Simulation summary

An O atom (neighbours In at 2.16 Å (which has 5 O), In at 2.16 Å (5 O), In at 2.26 Å (5 O), In at 2.27 Å (6 O); 2.71 Å from the defect) at an O vacancy (charge +2; the missing O was bonded to 3 In; nearest metals In at 2.1 Å, In at 2.3 Å, In at 2.4 Å, In at 3.0 Å and In at 3.2 Å) in amorphous In-Ga-Zn-O (In:Ga:Zn = 5:1:6) (1 eV line broadening, absolute energy scale set by the measured peak of ZnO) was studied in LAK with a full core hole on r²SCAN geometries (remark: such values missed their lab check; a learned potential made the glass), where its O K-edge onset energy (σ = 0.25 Mb) equals 531.21 eV, its O K-edge absorption centroid position in the 528–548 eV window equals 537.95 eV, its energy position of peak 1 of 2 in the O K-edge X-ray absorption near-edge structure equals 534.5 eV and its O K-edge photoabsorption peak location (no. 2 of 2) equals 537.3 eV.
The band of the bend of OH bonded to Al (mixed with the Al-O stretch of OH bonded to Al; 4 modes per cell) at the reacting site before the step O-H* + HfCl4 → O-HfCl3* + HCl on AlN(10-10), with one OH on each top Al and one H on each top N (0.9 nm² cell) was studied in r²SCAN+rVV10 (remark: not checked against measurements), where its absolute IR intensity A per cell (E-field perpendicular to the surface) equals 62 km/mol.
Within PBE0-D3(BJ)/SMD//B3LYP-D4, the aqueous oxidation of the Ge-Si bond of GeH2(SiH3)-SiH3 (a cluster model of SiGe) by H2O2 (no further explicit waters, etchant at 1 mol/L, one-step oxidation) (remark: this method missed its lab check; the change with temperature is unreliable; another saddle is lower in this method; ωB97M-V's barriers for Ge and SiGe are far above those from measured etch rates) is found to have a log₁₀(k_TST/s⁻¹) per bond (80 °C, [etchant] = 1 M) of -12.5.
The band of the skeletal bend at N bonded to two C and two Ru (mixed with the skeletal bend at Ru bonded to N and 9 Ru; the 3rd highest in wavenumber of 3 such; one mode per cell) at the reacting site before the step NMe2* → MeN=CH2* + H* (earlier: NMe2 is adsorbed alone) on clean Ru(0001) surface (A_cell = 1.0 nm²) was studied in DFT (PBEsol) (remark: not checked against measurements), where its absolute IR intensity A per cell (E-field perpendicular to the surface) equals 0.2 km/mol.
Within DLPNO-CCSD(T)/CBS//B3LYP-D4 plus ωB97M-V/SMD solvation with no outer waters and a literature proton hydration energy, [TeO(C₂H₃O₂)(OH)₄]⁻ = [TeO₂(C₂H₃O₂)(OH)₃]²⁻ + H⁺ (aqueous) (ligand, in any protonation state: acetate) (remark: the same calculation in ωB97M-V/SMD missed its lab check; the method's mean absolute error on like measurements is 4.4 log units) is found to have a pK_a at 25 °C of 14.6.
Within RPBE on r²SCAN geometries, Reᵢ in ZrSi₂ (Cmcm, no. 63) (remark: not checked against measurements) is found to have a Re defect formation energy (reference: elemental bulk Re) of 0.65 eV.
Within collision-limit rate theory on ωB97M-V//ωB97X-D3(BJ), the protolytic elimination of HF from In(NH₂)F₂ + NH₃ to form In(NH₂)₂F in the gas phase (remark: this method missed its lab check on rates; no saddle was found, and the real rate may be far lower; the pair may be trapped as a complex) is found to have a base-10 logarithm of an upper limit to the limiting high-pressure rate constant k∞ in cm³ molecule⁻¹ s⁻¹ at 100 °C of -15.4, a base-10 logarithm of an upper limit to the limiting high-pressure rate constant k∞ in cm³ molecule⁻¹ s⁻¹ at 200 °C of -14.1, a base-10 logarithm of an upper limit to the limiting high-pressure rate constant k∞ in cm³ molecule⁻¹ s⁻¹ at 300 °C of -13.2 and a base-10 logarithm of an upper limit to the limiting high-pressure rate constant k∞ in cm³ molecule⁻¹ s⁻¹ at 400 °C of -12.6.
the P_Si defect 2.1 Å beneath the Sc-terminated (010) surface of ScSi (lattice constants c < a < b) was studied in r²SCAN+rVV10 on rescaled rev-vdW-DF2 geometries (remark: the same calculation in rev-vdW-DF2 missed its lab check on pure metals; run without spin, though it may be magnetic; reference state: run without spin, though it may be magnetic), where its segregation energy relative to the equivalent site 5.4 Å below the surface (negative if this site is favored) equals 0.03 eV.
Within HSE06-D3(BJ)//r²SCAN+rVV10, the ligand transfer F* + AlCl(CH3)2 → Cl* + AlF(CH3)2, which hands Cl to a top Hf atom (originally bonded to 5 F and 3 O) on fluorine-terminated m-HfO₂(1̄11) with a F surface density of 18.3 nm⁻² (A = 1.31 nm² per surface cell) (remark: not checked against measurements; the starting site has a lower form; the surface is metastable, as it has a lower form) is found to have a relative energy of the most stable bound configuration found, referenced to the separated reactants of -1.81 eV.
Within transition-state theory on r²SCAN+rVV10, the reaction WF6 → WF5* + F* (dissociative adsorption) on bare α-quartz SiO2(0001), closed by siloxane bridges (1.44 nm² cell) (remark: this method missed its lab check on barriers; may be largely strain) is found to have a log10 of the rate constant (s⁻¹) for reaction from the adsorbed state at 300 °C of -10.8 and a log10 of the rate constant (s⁻¹) for reaction from the adsorbed state at 400 °C of -7.5.
Hf_1 on clean TiN(100) was studied in transition-state theory on rev-vdW-DF2 with r²SCAN+rVV10's prefactor (remark: the same calculation in r2SCAN+rVV10 missed its lab check on barriers; the program warned about an electronic state; only a scale, as the barrier is under 3 kT), where its jump rate per path along the easiest diffusion direction at 400 °C equals 6.4e+10 s⁻¹.
Within ωB97M-V/SMD//B3LYP-D4, the third intermediate in the aqueous cleavage of the Si-O bond of Si(NH2)3-OSiH3 (a cluster model of silicon oxynitride) by H2PO4⁻ (3 further explicit waters, etchant at 1 mol/L, associative path; at this point: adduct) is found to have a WBI of the Si–O bond to the leaving group of 0.73, an intrinsic atomic orbital (IAO) charge on the Si center of 1.83 e and an IAO charge on the leaving O of -1.01 e.